Calculated properties

PET-OMAD-S+D3(BJ) (machine-learned potential) gives In4Se3S (space group P3m1) a shear modulus (VRH average) of 17.10 GPa, an E_VRH of 44.26 GPa, a stiffness matrix element C11 of 67.51 GPa, a stiffness matrix element C12 of 26.91 GPa, a stiffness matrix element C13 of 18.46 GPa and a stiffness matrix element C33 of 60.98 GPa.
rev-vdW-DF2 predicts that Ga2Sn2O5 (space group P-3m1) (remark: doubtful) has a mean density of states in a window of roughly ±0.2 eV centred on EF of 0.144 states/eV per atom.